half-Heusler TiCoSb (F-43m): calculated and measured properties

Young's modulus: calculated: HSE06+D3 250 GPa; BEEF-vdW 188 GPa; DFT (r2SCAN) 215 GPa; BLYP 165 GPa; vdW-DF-cx 205 GPa; optB88-vdW 187 GPa; rVV10 184 GPa; DFT (LDA) 219 GPa; DFT-PBE 193 GPa; r²SCAN+D3 224 GPa; PBE0 226 GPa; HSEsol 235 GPa; DFT-PBEsol 210 GPa; hybrid DFT (HSE06) 223 GPa | measured: 196 GPa (half-Heusler, polycrystal, PEM)